Calculated properties

With r2SCAN-D4//ωB97X-D3(BJ), we obtain for the gas-phase ion-pair formation e⁻ + PdH(hfac) → PdH⁺ + hfac⁻ + e⁻ (hfac: hexafluoroacetylacetonato) (remark: not checked against measurements) a thermochemical threshold Eth(0 K) of 7.88 eV. With r2SCAN+rVV10, we obtain for an isolated W adatom on Cu(110) under 3% biaxial compressive strain a closest Cu separation at the diffusion saddle point (lowest-barrier hop) of 2.42 angstrom, a height above the topmost atom of the clean surface at the saddle point of the lowest-barrier hop of 1.12 angstrom, a Bader charge in the transition state (TS) of the easiest hop of 0.31 e and a Hirshfeld spin moment (absolute value) of the diffusing adatom at the top of the lowest hopping barrier of 2.40 μ_B. With r2SCAN ΔSCF on r2SCAN+rVV10 geometries, we obtain for a Si atom (in C3H9Si; bonded to 3 C, and to O of the surface) of the adsorbed product of the step SiMe3(NMe2) → SiMe3* + NMe2* on half-monolayer (2×1) phase of O in triply coordinated sites on W(110) (coverage 0.88 × 10¹⁴ cm⁻²) (remark: not checked against measurements; the product may have lower forms) a core-level Si 2p3/2 binding-energy shift (relative to Si bonded to N and 3 C in gaseous SiMe3(NMe2), after adding the adsorbate-free surface's work function) of 0.41 eV, an initial-state part of the Si 2p3/2 shift (relative to Si bonded to N and 3 C in gaseous SiMe3(NMe2), after adding the adsorbate-free surface's work function) of 2.06 eV and a final-state (screening) part of the Si 2p3/2 shift (relative to Si bonded to N and 3 C in gaseous SiMe3(NMe2), after adding the adsorbate-free surface's work function) of -1.65 eV. With r2SCAN on HSE06 geometries, we obtain for the Li_Ga–Hf_Ga complex in beta-gallium oxide (charge +1, spin 1, on the Ga site with 4 O at a mean 1.84 Å and the Ga site with 6 O at a mean 2.00 Å, about C1 symmetry, nucleus: Ga with 4 O at 1.82 to 1.89 Å, 3.55 Å from the atom with the most spin) (remark: the sign means little, as η is near 1) a ⁶⁹Ga quadrupolar coupling constant CQ of -21.6 MHz. With HSE06, we obtain for P on Si's site next to Ti on Si's site in β-Si3N4 (P63/m) (charge -2, spin 1/2, about C1 symmetry, nucleus: Ti with 4 N at 1.93 to 1.99 Å, part of the defect and with the most spin) (remark: transition-metal guests' couplings missed their lab check; the orbital term is left out, and may be large) an A_dip(⁴⁷Ti) (A∥ = A_iso + 2A_dip) of -15.2 MHz. With PBEsol on r2SCAN geometries, we obtain for Si on C's site in MoC (P-6m2) (rich limits set by the pure elements or spontaneous vacancies, ignoring other compounds) (remark: not checked against measurements) a heat of solution of bulk silicon at the Mo-rich limit of 2.28 eV and a heat of solution of bulk silicon at the C-rich limit of 2.73 eV. With r2SCAN+rVV10, we obtain for rock salt ZnS with Mg on 16.7% of the cation sites (stress-free, one quasi-random Zn40Mg8S48 cell) (remark: not checked against measurements) a unit-cell edge length a of 5.077 angstrom. Calculations on an N atom (bonded to 1 H at 1.01 Å, 1 Al at 1.91 Å and 2 Ga at 1.97 Å; bonded to the added H; 6.1 Å into the Al0.25Ga0.75N from the interface at the N face (000-1) of Al0.25Ga0.75N) at interstitial H (charge +1; 5.1 Å into the Al0.25Ga0.75N from the interface at the N face (000-1) of Al0.25Ga0.75N) in a stack of SiO2 on the polar faces of Al0.25Ga0.75N with HSE06 (remark: one small model of the interface) yield a nitrogen partial atomic charge (IAO scheme, ground state) of -0.85 e. Calculations on Cu substituting for Ni at the (011) twin boundary in MnP-type NiSi (1.51 solute atoms per nm²) with GGA-PBEsol (remark: not checked against measurements) yield an energy of segregation from the same kind of site in bulk NiSi to the most stable site (negative if bound) of -0.27 eV. With RPBE on rescaled r2SCAN geometries, we obtain for a freestanding nanowire (growth direction [111], diameter 0.87 nm) of ruthenium monosilicide (RuSi) (Pm-3m) (24-atom Ru12Si12 repeat unit, axial transport at 300 K) (remark: not checked against measurements) a ballistic conductance at -0.2 eV relative to the Fermi level of 5.21 G₀, a ballistic conductance at -0.1 eV relative to the Fermi level of 6.67 G₀, a ballistic conductance at +0.1 eV relative to the Fermi level of 6.53 G₀ and a ballistic conductance at +0.2 eV relative to the Fermi level of 6.29 G₀. Calculations on the C_Si substitutional defect near the nitrided SiO2/4H-SiC(11-20) interface (d = 2.3 Å into 4H-SiC (interface 1), bonds to 3 C + 1 N) with HSE06 (remark: one site in one model; one charge is only metastable; this method missed its lab check) yield a +1/0 trap level above the valence band edge of 4H-SiC of -0.30 eV, an E_CBM − ε(+1/0) in 4H-SiC of 3.43 eV, a (+1/0) charge transition level above the a-SiO2 VBM of 2.24 eV, a trap level (+1/0) below EC of a-SiO2 of 5.23 eV, a 0/-1 trap level above the valence band edge of 4H-SiC of 3.45 eV and an E_CBM − ε(0/-1) in 4H-SiC of -0.31 eV. Calculations on the band of the umbrella of CH3 bonded to O (mixed with the antisymmetric deformation of CH3 bonded to O; 3 modes per cell) at the reacting site after the step Si-H* + Si(nPr)(OMe)3 → Si-Si(nPr)(OMe)2* + MeOH on Si(100)-(2×1) with the dangling bond of each dimer atom saturated by H (1.2 nm² per periodic cell) with rev-vdW-DF2 (remark: not checked against measurements; the product may have lower forms) yield an infrared intensity per cell for polarization perpendicular to the surface of 1.0 km/mol. With r²SCAN, we obtain for an In dangling bond (backed by two As and one O) near the interface of Al2O3 on In-terminated InAs(001) (0.5 Å into the InAs from interface 2, the lower cation-terminated (001) face of InAs against Al2O3, Fermi level at the VBM of InAs, against H2 molecules) (remark: one site in one model; a nearby site is lower; a lower state of another sort isn't counted; not checked against measurements) a defect formation energy with the hydrogen-passivated site as the starting structure, charge +1 of -0.68 eV. With r2SCAN+rVV10, we obtain for the reaction O-H* + TiCl4 → O-TiCl3* + HCl (first ligand exchange) on GaN(0001), with OH on three in four of the top Ga atoms and H2O on the rest (1.05 nm² cell) (remark: this method missed its lab check on barriers; a higher saddle may lie on the way; other bonds change too; the polar slab has an unscreened field; the saddle may be that of another motion) an activation energy from the adsorbed state of 1.38 eV, an ETS relative to separated reactants of -0.13 eV, a reverse activation energy from an intermediate of 1.58 eV and an overall activation energy, largest rise from any state to a later one, with desorption included of 1.38 eV. With r2SCAN with HSE06 band edges, we obtain for Mg on Hf's site in HfO2 (P42/nmc) (in the growth that favours it most, with chemical potentials relative to the elements of -4.85 eV for Mg and -9.07 eV for Hf) (remark: not checked against measurements) a defect formation energy at the valence band maximum (q = +2) of -0.24 eV and a defect formation energy at the valence band maximum (q = +1) of 1.68 eV. With HSE06 on r2SCAN geometries, we obtain for a Ga atom (bonded to 4 O; 3.30 Å from the defect) at an O vacancy holding two H (charge 0; as two H on metals; the missing O was bonded to 2 Ga and 1 Zn; nearest metals Zn at 1.7 Å, Ga at 2.3 Å, Ga at 2.3 Å, Zn at 3.4 Å and Ga at 3.4 Å) in a-GaZnO (Ga:Zn = 1:2) (remark: such values missed their lab check; a learned potential made the glass) a NQCC C_Q for Ga-71 of 11.0 MHz. Calculations on an O atom (bonded to 1 Si at 1.70 Å and 2 Al at 1.78 to 1.86 Å; 4.0 Å from the defect's centre; 0.6 Å into the amorphous Al2O3 from the interface) at an O vacancy with added 2 H (charge +4; 2.4 Å into the amorphous Al2O3 from the interface) in a stack of Al2O3 on SiO2 (both amorphous) with PBEsol ΔSCF on HSE06 geometries (remark: atoms' shifts narrowly missed their lab check; one small model of the interface; includes a wider rearrangement of the stack; an unsure alignment; atoms move off their sites; the passivant doesn't stay bonded at the defect) yield an O 1s BE shift vs. the same atom without the defect of 1.74 eV, an O 1s core-level shift in the initial-state approximation, with respect to the same atom in the absence of the defect of 1.79 eV and a core-hole screening contribution to the O 1s shift with respect to the same atom in the absence of the defect of -0.05 eV. Calculations on the Ti_Zr–N_O complex in monoclinic zirconia (charge 0, spin 1/2, on the O site with 3 Zr at a mean 2.09 Å, about C1 symmetry, nucleus: Zr with 6 O at 2.05 to 2.25 Å and 1 N at 2.18 Å, 2.18 Å from the atom with the most spin) with HSE06 (remark: hardly checked against measurements for such a metal; this charge is never the stable one; the isotropic part lacks core polarization) yield an axial hyperfine parameter b of ⁹¹Zr (defined by A∥ = a + 2b) of -1.36 MHz. Calculations on the P_S–Cl_S complex in molybdenite (molybdenum disulfide) (P6_3/mmc) (2H polytype, at the measured lattice, charge 0, atom: Cl with 3 Mo at 2.46 Å, part of the defect) with PBEsol ΔSCF on r2SCAN geometries (remark: such values missed their lab check, which had only other elements) yield a Cl 2p BE shift referenced to the chlorine-on-sulfur defect with charge +1 of -0.40 eV. With HSE06, we obtain for the N_O–Al_Hf complex in HZO (HfZrO4) (Pc) (polar orthorhombic phase, Hf and Zr in alternate (001) planes, charge -1, spin 1/2, on the O site with 2 Hf and 1 Zr at a mean 2.11 Å, about C1 symmetry, nucleus: Zr with 6 O at 2.01 to 2.34 Å and 1 N at 2.25 Å, 2.25 Å from the atom with the most spin) (remark: this charge is never the stable one; the isotropic part is numerically unsure by about 3 MHz; the isotropic part lacks core polarization) a smallest-magnitude principal value of the ⁹¹Zr hyperfine tensor of 7.00 MHz, an A(⁹¹Zr) principal value (middle in magnitude) of 9.57 MHz and a zirconium-91 principal hyperfine coupling (largest in magnitude) of 10.2 MHz. Calculations on Hf-substituted rutile GeO2 (P42/mnm) ([Hf] = 1.5×10²¹ cm⁻³, 4.17% of Ge sites) (periodic arrangement of neutral dopant atoms, cell size and shape as in the undoped r2SCAN bulk) with r²SCAN (remark: not checked against measurements) yield an average linear lattice expansion if the cell were free to relax of 0.480 %, a Δc/c upon cell relaxation of 0.559 %, a strain normal to the c axis if the cell were allowed to relax of 0.440 %, a fractional lattice constant change divided by dopant number density of 3.21 Å³ and a calculated band gap change due to dopant-induced lattice strain alone of -0.203 eV. With r2SCAN+rVV10, we obtain for a hexagonal wurtzite Zn0.67Mg0.33O(0001) slab between the N-terminated (111) surfaces of two ZrN electrodes shorted together (single-domain film of 8 cation layers, zigzag-chain ordering of the minority cation, abrupt interfaces, rocksalt ZrN coherently strained to the film) (remark: the same calculation in HSE06 missed its lab check; an electrode reconstructed; a band edge is near the Fermi level in r2SCAN+rVV10, so carriers may spill into the film) an n-type Schottky barrier with polarisation pointing away from the interface of 0.86 eV, an n-type SBH (polarization into the interface) of 0.23 eV, a p-type SBH (polarization away from the interface) of 1.31 eV and a hole injection barrier at the electrode to which the polarization points of 1.94 eV. With optB88-vdW//rev-vdW-DF2, we obtain for N2H4 adsorbed on Ru(10-15) precovered with 1.2 chd per nm² (1.69 nm² cell, chd: 1,3-cyclohexadiene) (remark: the same calculation in rev-vdW-DF2 missed its lab check on clean surfaces; the clean surface's cell may differ in width) a ΔE_ads relative to the clean surface (positive = weaker adsorption) of 0.40 eV. Calculations on C_i near the SiO2/Si3N4 interface (1.3 Å into the amorphous SiO2 from interface 2, bonded to 1 N + 1 O + 1 Si at charge +2, bonded to 1 O + 2 Si at charge -2) with HSE06 (remark: one site in one model; this method missed its lab check) yield a (-1/-2) charge transition level above the a-Si3N4 VBM of 3.77 eV, a trap level (-1/-2) below EC of a-Si3N4 of 0.67 eV, a (-1/-2) charge transition level above the a-SiO2 VBM of 6.11 eV and a trap level (-1/-2) below EC of a-SiO2 of 1.36 eV.